A surface O atom (bonded to Ge, and to Hf of the adsorbate; level with the adsorbate-free surface's top heavy atom) beside the adsorbed product of the step O-H* + Hf(NEtMe)4 → O-Hf(NEtMe)3* + HNEtMe on Ge(100)-2×1 surface saturated with H–Ge–Ge–OH dimers, all oriented the same way within a row (areal coverage of 0.78 per square nanometer) was studied in r2SCAN+rVV10 (remark: the product may have lower forms), where its length of the O–Ge bond equals 1.76 Å and its surface–adsorbate O–Hf bond length equals 1.95 Å.